First-principles data

reduced-density amorphous InGaZnO4 (ρ = 5.24 g cm⁻³), Ga atom (bonded to 4 O; 3.09 Å from the defect) at interstitial H (charge -1; as H on metal; nearest metals Ga at 1.5 Å, Ga at 2.8 Å, Zn at 3.0 Å, Ga at 3.1 Å and Zn at 3.7 Å)
functional: HSE06 on r2SCAN geometries
remark: such values missed their lab check; a learned potential made the glass; usually not the lowest form at this charge
⁷¹Ga NMR quadrupolar coupling parameter C_Q: -14.7 MHz